Computed values

[r²SCAN] C₂N₂PbS₂ (space group C2/c, #15), neutral N monovacancy, 28 atoms per supercell: net spin moment of the cell = 1 μB, largest spin moment on one atom = 0.184 μB
[r²SCAN] Cr₄MgMnSe₈ (space group I4̄m2, #119), Ti at the Cr position, substitution level 1/8: net spin moment of the cell = 32 μB, largest spin moment on one atom = 4.383 μB